Simulation summary

Hg2Zn5S6Te (R3m, no. 160), Br on the S site (Br_S) (site 2 of 6), sublattice concentration 1/18 / DFT-HSE06 (remark: doubtful) / net μ_spin per cell 0.500 Bohr magnetons / maximum site-projected spin moment 0.038 Bohr magnetons
RhCoAl2 (Fm-3m), (110) surface, 16.4 Å film / WC / density of states within about 0.2 eV of the Fermi energy 0.399 states/eV per atom